Formula & Case & Theory & Remark & A$_{iso}$(¹¹⁵In) [MHz] & Anisotropic ¹¹⁵In hyperfine interaction constant b (A∥ = a + 2b) [MHz] \\
\hline
cubic In$_2$O$_3$ & Al-Ga pair (Al$_{In}$–Ga$_{In}$), charge +1, spin 1/2, on the In site with 6 O at a mean 2.18 Å and the In site with 6 O at a mean 2.19 Å, about C1 symmetry, nucleus: In with 6 O at 2.09 to 2.36 Å, 4.77 Å from the atom with the most spin & HSE06 & the isotropic part lacks core polarization & -44.6 & 2.02 \\